{"formula": "diffusion of the interstitial F along the Σ5 (310)[001] symmetric tilt grain boundary in CsCl-type IrAl", "xc": "RPBE", "remark": "not checked against measurements", "barrier height for diffusive migration along [001] [eV]": 0.61, "barrier height for diffusive migration along [1-30] [eV]": 3.32, "lowest-direction migration energy relative to bulk [eV]": 0.21, "migration barrier in the easiest direction minus the bulk's, plus the segregation energy [eV]": -3.23}